crystal & symmetry & case & theory & result \\
\hline
Nb2Ru3Sn2 & R3m & - & DFT (r2SCAN) & static relative permittivity 57.7 \\
AgSnSbS4 & Imma & negative charge carriers (e⁻) & HSE06 with spin–orbit coupling & peak τ-scaled power factor σS²/τ at 300 K under the constraint abs(S) ≥ 100 μV K⁻¹ 2.5 ×10¹⁰ W/(m K² s); peak τ-scaled power factor σS²/τ at 600 K under the constraint abs(S) ≥ 100 μV K⁻¹ 10 ×10¹⁰ W/(m K² s) \\